Calculated properties

According to DFT (PBEsol), pseudomorphic W/Pt(100) (remark: the same calculation in r2SCAN+rVV10 missed its lab check on wetting) has a film growth energy per atom for ML 1 with unstrained bulk metal as the reference (negative sign = wetting) of 0.63 eV, a film growth energy per atom for monolayer 2, referenced to the relaxed bulk metal of 0.01 eV, a film growth energy per atom for monolayer 3, referenced to the relaxed bulk metal of 0.52 eV, a surface energy change Δγ at 1 ML, with the film metal referenced to its bulk of 1.32 J/m^2, a monolayer binding energy per adatom, relative to atoms in vacuum, for the first ML (> 0 if bound) of 8.51 eV and a ΔE_bury per atom (first ML beneath one substrate layer) of -1.78 eV.

At the rev-vdW-DF2 level, pseudomorphic Ni/Pt(111) (remark: the same calculation in r2SCAN+rVV10 missed its lab check on wetting) shows a film growth energy per atom for ML 1 with unstrained bulk metal as the reference (negative sign = wetting) of 0.31 eV, a film growth energy per atom for monolayer 2, referenced to the relaxed bulk metal of 0.16 eV, a film growth energy per atom for monolayer 3, referenced to the relaxed bulk metal of 0.32 eV, a surface energy change Δγ at 1 ML, with the film metal referenced to its bulk of 0.73 J/m^2 and a ΔE_bury per atom (first ML beneath one substrate layer) of -0.56 eV.

At the RPBE level, pseudomorphic W on Pd(111) (remark: the same calculation in r2SCAN+rVV10 missed its lab check on wetting; the slab's magnetism may be an artefact) shows a film growth energy per atom for ML 1 with unstrained bulk metal as the reference (negative sign = wetting) of 0.81 eV, a film growth energy per atom for monolayer 2, referenced to the relaxed bulk metal of 0.25 eV, a film growth energy per atom for monolayer 3, referenced to the relaxed bulk metal of 0.38 eV, a surface energy change Δγ at 1 ML, with the film metal referenced to its bulk of 1.89 J/m^2, a monolayer binding energy per adatom, relative to atoms in vacuum, for the first ML (> 0 if bound) of 6.85 eV and a ΔE_bury per atom (first ML beneath one substrate layer) of -0.98 eV.

According to RPBE, pseudomorphic Ta/Pd(110) (remark: the same calculation in r2SCAN+rVV10 missed its lab check on wetting; the program warned about an electronic state; the slab's magnetism may be an artefact) has a film growth energy per atom for ML 1 with unstrained bulk metal as the reference (negative sign = wetting) of 0.16 eV, a film growth energy per atom for monolayer 2, referenced to the relaxed bulk metal of 0.18 eV, a film growth energy per atom for monolayer 3, referenced to the relaxed bulk metal of 0.00 eV, a surface energy change Δγ at 1 ML, with the film metal referenced to its bulk of 0.22 J/m^2, a monolayer binding energy per adatom, relative to atoms in vacuum, for the first ML (> 0 if bound) of 7.32 eV and a ΔE_bury per atom (first ML beneath one substrate layer) of -1.33 eV.

According to RPBE, pseudomorphic Ir/Pt(100) (remark: the same calculation in r2SCAN+rVV10 missed its lab check on wetting) has a film growth energy per atom for ML 1 with unstrained bulk metal as the reference (negative sign = wetting) of 0.72 eV, a film growth energy per atom for monolayer 2, referenced to the relaxed bulk metal of -0.14 eV, a film growth energy per atom for monolayer 3, referenced to the relaxed bulk metal of 0.05 eV, a surface energy change Δγ at 1 ML, with the film metal referenced to its bulk of 1.44 J/m^2, a monolayer binding energy per adatom, relative to atoms in vacuum, for the first ML (> 0 if bound) of 5.81 eV and a ΔE_bury per atom (first ML beneath one substrate layer) of -0.59 eV.

According to DFT (PBEsol), pseudomorphic Ti on Al(100) (remark: the same calculation in r2SCAN+rVV10 missed its lab check on wetting) has a film growth energy per atom for ML 1 with unstrained bulk metal as the reference (negative sign = wetting) of 0.19 eV, a film growth energy per atom for monolayer 2, referenced to the relaxed bulk metal of -0.20 eV, a film growth energy per atom for monolayer 3, referenced to the relaxed bulk metal of 0.03 eV, a surface energy change Δγ at 1 ML, with the film metal referenced to its bulk of 0.38 J/m^2, a monolayer binding energy per adatom, relative to atoms in vacuum, for the first ML (> 0 if bound) of 5.63 eV and a ΔE_bury per atom (first ML beneath one substrate layer) of -0.89 eV.

According to RPBE, pseudomorphic Re/Ir(110) (remark: the same calculation in r2SCAN+rVV10 missed its lab check on wetting) has a film growth energy per atom for ML 1 with unstrained bulk metal as the reference (negative sign = wetting) of 0.12 eV, a film growth energy per atom for monolayer 2, referenced to the relaxed bulk metal of 0.15 eV, a film growth energy per atom for monolayer 3, referenced to the relaxed bulk metal of -0.15 eV, a surface energy change Δγ at 1 ML, with the film metal referenced to its bulk of 0.18 J/m^2, a monolayer binding energy per adatom, relative to atoms in vacuum, for the first ML (> 0 if bound) of 6.93 eV and a ΔE_bury per atom (first ML beneath one substrate layer) of -0.60 eV.

At the rev-vdW-DF2 level, pseudomorphic W/Au(100) (remark: the same calculation in r2SCAN+rVV10 missed its lab check on wetting; a stack has a lower form in a 2×2 cell) shows a film growth energy per atom for ML 1 with unstrained bulk metal as the reference (negative sign = wetting) of 2.27 eV, a film growth energy per atom for monolayer 2, referenced to the relaxed bulk metal of -0.03 eV, a film growth energy per atom for monolayer 3, referenced to the relaxed bulk metal of 0.63 eV, a surface energy change Δγ at 1 ML, with the film metal referenced to its bulk of 4.25 J/m^2, a monolayer binding energy per adatom, relative to atoms in vacuum, for the first ML (> 0 if bound) of 6.46 eV and a ΔE_bury per atom (first ML beneath one substrate layer) of -1.30 eV.

At the RPBE level, pseudomorphic Rh/Ni(100) (remark: the same calculation in r2SCAN+rVV10 missed its lab check on wetting; the program warned about an electronic state) shows a film growth energy per atom for ML 1 with unstrained bulk metal as the reference (negative sign = wetting) of 0.20 eV, a film growth energy per atom for monolayer 2, referenced to the relaxed bulk metal of 0.36 eV, a surface energy change Δγ at 1 ML, with the film metal referenced to its bulk of 0.50 J/m^2, a monolayer binding energy per adatom, relative to atoms in vacuum, for the first ML (> 0 if bound) of 4.79 eV and a ΔE_bury per atom (first ML beneath one substrate layer) of 0.09 eV.

According to r2SCAN+rVV10, pseudomorphic Pt/Ti(0001) (remark: this method missed its lab check on wetting; the slab's magnetism may be an artefact) has a film growth energy per atom for ML 1 with unstrained bulk metal as the reference (negative sign = wetting) of -1.42 eV, a film growth energy per atom for monolayer 2, referenced to the relaxed bulk metal of 0.46 eV, a film growth energy per atom for monolayer 3, referenced to the relaxed bulk metal of 0.30 eV, a surface energy change Δγ at 1 ML, with the film metal referenced to its bulk of -3.07 J/m^2, a monolayer binding energy per adatom, relative to atoms in vacuum, for the first ML (> 0 if bound) of 7.53 eV and a ΔE_bury per atom (first ML beneath one substrate layer) of 0.28 eV.

At the rev-vdW-DF2 level, pseudomorphic Pt/TaC(100) with a clean substrate surface (remark: the same calculation in r2SCAN+rVV10 missed its lab check on wetting) shows a film growth energy per atom for ML 1 with unstrained bulk metal as the reference (negative sign = wetting) of 0.44 eV, a film growth energy per atom for monolayer 2, referenced to the relaxed bulk metal of 0.09 eV, a film growth energy per atom for monolayer 3, referenced to the relaxed bulk metal of 0.17 eV and a surface energy change Δγ at 1 ML, with the film metal referenced to its bulk of 0.71 J/m^2.

According to DFT (PBEsol), pseudomorphic V on Pt(110) (remark: the same calculation in r2SCAN+rVV10 missed its lab check on wetting) has a film growth energy per atom for ML 1 with unstrained bulk metal as the reference (negative sign = wetting) of -0.86 eV, a film growth energy per atom for monolayer 2, referenced to the relaxed bulk metal of 0.60 eV, a film growth energy per atom for monolayer 3, referenced to the relaxed bulk metal of -0.39 eV, a surface energy change Δγ at 1 ML, with the film metal referenced to its bulk of -1.26 J/m^2 and a ΔE_bury per atom (first ML beneath one substrate layer) of -0.55 eV.

At the DFT (PBEsol) level, pseudomorphic Al/TaC(100) with a clean substrate surface (remark: the same calculation in r2SCAN+rVV10 missed its lab check on wetting) shows a film growth energy per atom for ML 1 with unstrained bulk metal as the reference (negative sign = wetting) of 0.02 eV, a film growth energy per atom for monolayer 2, referenced to the relaxed bulk metal of -0.01 eV, a film growth energy per atom for monolayer 3, referenced to the relaxed bulk metal of 0.23 eV, a surface energy change Δγ at 1 ML, with the film metal referenced to its bulk of 0.03 J/m^2 and a monolayer binding energy per adatom, relative to atoms in vacuum, for the first ML (> 0 if bound) of 3.79 eV.

At the r2SCAN+rVV10 level, pseudomorphic Pt/Al(110) (remark: this method missed its lab check on wetting; the first layer mixes with or tears the substrate; includes a change of the substrate itself) shows a film growth energy per atom for ML 1 with unstrained bulk metal as the reference (negative sign = wetting) of -2.12 eV, a surface energy change Δγ at 1 ML, with the film metal referenced to its bulk of -3.01 J/m^2 and a monolayer binding energy per adatom, relative to atoms in vacuum, for the first ML (> 0 if bound) of 8.23 eV.

According to DFT (PBEsol), pseudomorphic Cu on Rh(110) (remark: the same calculation in r2SCAN+rVV10 missed its lab check on wetting) has a film growth energy per atom for ML 1 with unstrained bulk metal as the reference (negative sign = wetting) of -0.39 eV, a film growth energy per atom for monolayer 2, referenced to the relaxed bulk metal of -0.02 eV, a film growth energy per atom for monolayer 3, referenced to the relaxed bulk metal of 0.07 eV, a surface energy change Δγ at 1 ML, with the film metal referenced to its bulk of -0.61 J/m^2, a monolayer binding energy per adatom, relative to atoms in vacuum, for the first ML (> 0 if bound) of 4.46 eV and a ΔE_bury per atom (first ML beneath one substrate layer) of 0.64 eV.

At the DFT (PBEsol) level, pseudomorphic Os/Ir(111) (remark: the same calculation in r2SCAN+rVV10 missed its lab check on wetting) shows a film growth energy per atom for ML 1 with unstrained bulk metal as the reference (negative sign = wetting) of 0.38 eV, a film growth energy per atom for monolayer 2, referenced to the relaxed bulk metal of -0.13 eV, a film growth energy per atom for monolayer 3, referenced to the relaxed bulk metal of 0.00 eV, a surface energy change Δγ at 1 ML, with the film metal referenced to its bulk of 0.95 J/m^2, a monolayer binding energy per adatom, relative to atoms in vacuum, for the first ML (> 0 if bound) of 9.08 eV and a ΔE_bury per atom (first ML beneath one substrate layer) of -0.39 eV.

According to DFT (PBEsol), pseudomorphic Os/Ni(100) (remark: the same calculation in r2SCAN+rVV10 missed its lab check on wetting) has a film growth energy per atom for ML 1 with unstrained bulk metal as the reference (negative sign = wetting) of 0.93 eV, a film growth energy per atom for monolayer 2, referenced to the relaxed bulk metal of 1.23 eV, a film growth energy per atom for monolayer 3, referenced to the relaxed bulk metal of 0.85 eV, a surface energy change Δγ at 1 ML, with the film metal referenced to its bulk of 2.48 J/m^2, a monolayer binding energy per adatom, relative to atoms in vacuum, for the first ML (> 0 if bound) of 8.53 eV and a ΔE_bury per atom (first ML beneath one substrate layer) of -0.19 eV.

According to rev-vdW-DF2, pseudomorphic Pb/W(100) (remark: the same calculation in r2SCAN+rVV10 missed its lab check on wetting) has a film growth energy per atom for ML 1 with unstrained bulk metal as the reference (negative sign = wetting) of -1.24 eV, a film growth energy per atom for monolayer 2, referenced to the relaxed bulk metal of 0.11 eV and a surface energy change Δγ at 1 ML, with the film metal referenced to its bulk of -1.98 J/m^2.

At the rev-vdW-DF2 level, pseudomorphic Ti/Rh(100) (remark: the same calculation in r2SCAN+rVV10 missed its lab check on wetting) shows a film growth energy per atom for ML 1 with unstrained bulk metal as the reference (negative sign = wetting) of -0.73 eV, a film growth energy per atom for monolayer 2, referenced to the relaxed bulk metal of -0.06 eV, a film growth energy per atom for monolayer 3, referenced to the relaxed bulk metal of 0.04 eV, a surface energy change Δγ at 1 ML, with the film metal referenced to its bulk of -1.61 J/m^2, a monolayer binding energy per adatom, relative to atoms in vacuum, for the first ML (> 0 if bound) of 6.11 eV and a ΔE_bury per atom (first ML beneath one substrate layer) of -1.01 eV.

According to RPBE, pseudomorphic Mo/Rh(100) (remark: the same calculation in r2SCAN+rVV10 missed its lab check on wetting) has a film growth energy per atom for ML 1 with unstrained bulk metal as the reference (negative sign = wetting) of 0.33 eV, a film growth energy per atom for monolayer 2, referenced to the relaxed bulk metal of 0.03 eV, a surface energy change Δγ at 1 ML, with the film metal referenced to its bulk of 0.71 J/m^2, a monolayer binding energy per adatom, relative to atoms in vacuum, for the first ML (> 0 if bound) of 5.32 eV and a ΔE_bury per atom (first ML beneath one substrate layer) of -1.01 eV.

According to RPBE, pseudomorphic Fe/Ag(110) (remark: the same calculation in r2SCAN+rVV10 missed its lab check on wetting) has a film growth energy per atom for ML 1 with unstrained bulk metal as the reference (negative sign = wetting) of 1.58 eV, a surface energy change Δγ at 1 ML, with the film metal referenced to its bulk of 2.02 J/m^2, a monolayer binding energy per adatom, relative to atoms in vacuum, for the first ML (> 0 if bound) of 2.69 eV and a ΔE_bury per atom (first ML beneath one substrate layer) of -0.30 eV.

According to RPBE, pseudomorphic Zn on Ta(110) (remark: the same calculation in r2SCAN+rVV10 missed its lab check on wetting) has a film growth energy per atom for ML 1 with unstrained bulk metal as the reference (negative sign = wetting) of -0.54 eV, a film growth energy per atom for monolayer 2, referenced to the relaxed bulk metal of -0.01 eV, a film growth energy per atom for monolayer 3, referenced to the relaxed bulk metal of 0.02 eV, a surface energy change Δγ at 1 ML, with the film metal referenced to its bulk of -1.10 J/m^2, a monolayer binding energy per adatom, relative to atoms in vacuum, for the first ML (> 0 if bound) of 1.28 eV and a ΔE_bury per atom (first ML beneath one substrate layer) of 1.12 eV.

According to DFT (PBEsol), pseudomorphic Cu on Mo(100) (remark: the same calculation in r2SCAN+rVV10 missed its lab check on wetting) has a film growth energy per atom for ML 1 with unstrained bulk metal as the reference (negative sign = wetting) of -0.29 eV, a film growth energy per atom for monolayer 2, referenced to the relaxed bulk metal of -0.14 eV, a film growth energy per atom for monolayer 3, referenced to the relaxed bulk metal of 0.21 eV, a surface energy change Δγ at 1 ML, with the film metal referenced to its bulk of -0.47 J/m^2, a monolayer binding energy per adatom, relative to atoms in vacuum, for the first ML (> 0 if bound) of 4.36 eV and a ΔE_bury per atom (first ML beneath one substrate layer) of 1.24 eV.

According to DFT (PBEsol), an osmium film strained to the in-plane lattice constant of bare, tantalum-terminated θ-TaN(0001) (remark: the same calculation in r2SCAN+rVV10 missed its lab check on wetting) has a film growth energy per atom for ML 1 with unstrained bulk metal as the reference (negative sign = wetting) of 0.02 eV, a film growth energy per atom for monolayer 2, referenced to the relaxed bulk metal of 0.63 eV, a film growth energy per atom for monolayer 3, referenced to the relaxed bulk metal of 0.26 eV, a surface energy change Δγ at 1 ML, with the film metal referenced to its bulk of 0.04 J/m^2 and a monolayer binding energy per adatom, relative to atoms in vacuum, for the first ML (> 0 if bound) of 9.44 eV.